Relaxed structures from a DFT study of MoO(OH)Cl2 adsorbed on Si-terminated Mo5Si3(110)

They can include metastable forms and reference structures, such as a clean host or a free molecule. Learned potentials proposed many of the starting structures, and made any amorphous part.

A slab (Cl2HMo31O2Si24), relaxed in rev-vdW-DF2 with the first 21 atoms held:
60
Lattice="10.0396 0 0 -0.743 10.012 0 0 0 22.5" pbc="T T F"
Si 9.141 0.834 6
Si 7.344 2.503 6
Si 5.547 4.172 6
Si 3.75 5.84 6
Si 1.953 7.509 6
Si 0.156 9.178 6
Mo 6.842 0.161 7.01
Mo 1.4 1.508 7.01
Mo 3.248 3.498 7.01
Mo 7.846 4.845 7.01
Mo -0.346 6.835 7.01
Mo 4.251 8.183 7.01
Si 4.121 0.834 7.129
Si 0.527 4.172 7.129
Si 6.973 7.509 7.129
Mo 8.93 2.409 8.058
Mo 5.758 2.597 8.058
Mo 5.335 5.746 8.058
Mo 2.164 5.935 8.058
Mo 1.741 9.083 8.058
Mo 8.61 9.272 8.058
Mo 5.018 0.028 9.414
Si 7.503 0.85 9.385
Si 0.746 0.853 9.433
Mo 3.228 1.654 9.439
Mo 1.41 3.334 9.419
Si 7.243 4.149 9.409
Si 3.865 4.175 9.386
Mo 9.665 5.007 9.395
Mo 7.861 6.685 9.445
Si 0.269 7.522 9.382
Si 3.648 7.533 9.361
Mo 6.096 8.337 9.403
Mo 5.697 2.625 10.743
Mo 5.381 5.745 10.731
Mo 2.212 5.99 10.711
Mo 1.749 9.101 10.716
Mo 8.63 9.236 10.797
Mo 8.926 2.432 10.857
Si 0.59 4.328 11.609
Mo 6.797 0.142 11.692
Mo 4.264 8.19 11.722
Si 4.148 0.796 11.8
Mo 3.21 3.473 11.801
Mo 7.842 4.941 11.826
Mo -0.35 6.841 11.821
Si 6.918 7.572 11.801
Mo 1.414 1.453 11.926
Si 5.528 4.212 12.799
Si 3.781 5.852 12.756
Si 2.006 7.512 12.769
Si 0.281 9.14 12.791
Si 7.151 2.351 12.883
Si 9.044 0.565 12.964
Mo 9.639 3.024 13.371
Cl 2.004 2.675 14.028
Cl 8.947 5.627 13.959
O 7.924 2.725 14.334
O 8.134 9.975 14.53
H 8.345 0.556 15.095
